[DFT-PBEsol] a single Zn adatom on α-cristobalite SiO2(101) with 4.9 single silanols per nm², unreacted with the surface (remark: the same calculation in r2SCAN+rVV10 missed its lab check): energy gain on adsorption of an isolated atom, E(slab) + E(free atom) − E(adatom/slab) = 0.07 eV
[r²SCAN molecular dynamics] rearranged form of bare monoclinic HfO2(001), one impact of a neutral 25 eV Ar atom, incident along the normal, on a line that passes 1.65 Å from O 0.1 Å below the top and 1.17 Å from O 1.7 Å below the top, slab at 0 K (remark: the total energy wasn't well conserved; one trajectory, not a mean): max. recoil energy (target O atoms) = 5.18 eV, max. recoil energy (target Hf atoms) = 1.20 eV